Simulation summary

formula, system, theory, remark, result
"e + TaFCl → F + TaCl+ + 2e (dissociative ionization, gas phase)", -, r2SCAN-D4//ωB97X-D3(BJ), not checked against measurements; a ground state's spin is unsure, reaction threshold energy from thermochemistry at 0 K 14.15 eV
"Mo (110), bare", "MoO2Cl2 adsorbed on a full inhibitor layer of butyl(dimethylamino)dimethylsilane (bound by SiMe2(nBu)(NMe2) → SiC8H20N* + ½ H2; 2.0 per nm²), supercell area of 1.54 nm²", r2SCAN+rVV10, "not checked against measurements; the adsorbed precursor is ionized, so this holds only at about one per cell", non-dissociative adsorption energy (negative if bound) -1.21 eV
amorphous In-Ga-Zn-O (In:Ga:Zn = 1:1:2), "O atom (bonded to 2 Ga and 1 Zn at 1.85 to 1.95 Å), defect-free, melt-quenched sample 3", r2SCAN with semicore states, such values missed their lab check; a learned potential made the glass, C_Q(¹⁷O) 3.52 MHz
F⁻-assisted hydrolysis of the Si–N bond in the silicon nitride cluster model Si(NH2)3-NH2 in aqueous solution, "extra explicit waters: 3, etchant: 1 M, mechanism: associative", r2SCAN-D4/SMD//B3LYP-D4, this method missed its lab check; the change with temperature is unreliable; ωB97M-V's Si-N barriers are far below those from measured etch rates, lg(k/s⁻¹) per bond from Eyring theory at 80 °C and c(etchant) = 1 mol/L -0.8
"Si(100)-(2×1) with two H atoms per dimer, one at each end", "surface Si atom (bonded to H and 2 Si, and to S of the adsorbate; 0.1 Å above the adsorbate-free surface's top heavy atom) beside reacted COS (inserted into a surface Si-Si bond), areal coverage of 0.85 per square nanometer", r2SCAN ΔSCF on r2SCAN+rVV10 geometries, "its lab check passed, but had no case like this; other products may be lower", Si 2p3/2 core-electron binding energy (CEBE) from the adsorbate-free substrate's vacuum level on a scale anchored to one measured line 104.65 eV; binding energy offset of the silicon 2p3/2 photoemission peak from the substrate's own peak 0.80 eV; Si 2p3/2 initial-state shift vs. the substrate line 0.38 eV; screening component of the substrate-referenced silicon 2p3/2 binding-energy shift 0.42 eV
single gas-phase pair of neutral K and Sn atoms, "lowest state found, referenced to the free atoms", scalar-relativistic CCSD(T), not checked against measurements, pair potential V(r) at r = 0.3 Å 6554.6 eV; pair potential V(r) at r = 0.35 Å 4422.0 eV; pair potential V(r) at r = 0.4 Å 3108.0 eV; pair potential V(r) at r = 0.45 Å 2259.9 eV; pair potential V(r) at r = 0.5 Å 1691.8 eV; pair potential V(r) at r = 0.6 Å 995.3 eV
hydroxylated m-HfO2(-111) with 2.3 terminal and 2.3 bridging OH groups per nm², "band of the skeletal bend at Hf bonded to five O (mixed with the Hf-O stretch of O bonded to two Hf; skeletal bend at Hf bonded to seven O; the higher in wavenumber of 2 such; one mode per cell) at the reacting site after the step O-H* + Hf(OMe)4 → O-Hf(OMe)3* + MeOH, simulation cell of 1.3 nm²", r2SCAN+rVV10, the product may have lower forms, participation of the named motion in the band 35 %
aqueous-phase scission of the silicon–germanium bond in SiH(GeH3)(SiH3)-GeH3 (a molecular model for SiGe) by the HF2⁻ ion, "extra explicit waters: 3, etchant: 1 M, mechanism: associative", ωB97M-V/SMD//B3LYP-D4, this method missed its lab check, "electronic complexation energy (reactant complex minus separated reactants) -24.8 kJ mol⁻¹; relative electronic energy of TS1 (Si–F bond forming, separated reactants = 0) 4.0 kJ mol⁻¹; ΔE_elec of the first intermediate (adduct) vs. separated reactants -1.4 kJ mol⁻¹; ΔE_elec of INT2 (bond broken, new group on the center) vs. separated reactants 26.2 kJ mol⁻¹; electronic energy of the third transition state (2 hydrogen transfers) with respect to the isolated reactants 52.4 kJ mol⁻¹; electronic energy of the exit-channel complex relative to the separated-reactant asymptote -88.7 kJ mol⁻¹"